r2SCAN meta-GGA predicts that ScZr2Zn6 [P6/mmm] has a L* of 74, a color coordinate a* of 1, a b* (CIELAB color) of 5 and a C* of 5.

r2SCAN meta-GGA gives Hf4CoNiP2 [Pm] a Hf 5d orbital occupancy per atom of 3.1, a DOS-weighted average of E − EF over occupied Hf 5d states of -2.42 eV, a Co 3d orbital occupancy per atom of 7.9, a DOS-weighted average of E − EF over occupied Co 3d states of -1.99 eV, a Ni 3d orbital occupancy per atom of 8.8 and a DOS-weighted average of E − EF over occupied Ni 3d states of -2.47 eV.